DFT results

crystal & symmetry & theory & relative energy vs. the P63mc polymorph [meV atom⁻¹] \\
\hline
SiC & P-6m2 & RPA@r2SCAN & 1471 \\
CdZnS2 & P3m1 & WC & 1.00 \\